First-principles data

compound, symmetry, method, net spin moment [μB per atom]
tetragonal NpSi2Tc2, I4/mmm, r²SCAN, 0.00
rhombohedral Ba2EuO6Ta, R-3, r²SCAN, 0.00
cubic monogermane (GeH4), I-43m, r2SCAN+D4, 0.00
CrVF4, C2/m, r2SCAN+U, 0.00